First-principles data

lanthanum ditelluride in Pmmn by PBE+D3(BJ) => DOS near EF (about ±0.4 eV) 0.191 states/eV per atom, energy difference ΔE with respect to the P4/nmm phase -0.30 meV/atom
GaSc₃N₄ in P2₁/m by DFT-PBEsol => average electron effective mass 0.31 m0
AlGaW₆ in Pm3̄ by DFT-PBEsol => V/N 15.2 A^3/atom
Ti₂ZrN₃ in P3̄m1, -3% biaxial strain in the (0001) plane by DFT-PBE => DOS near EF (about ±0.2 eV) 0.355 states/eV per atom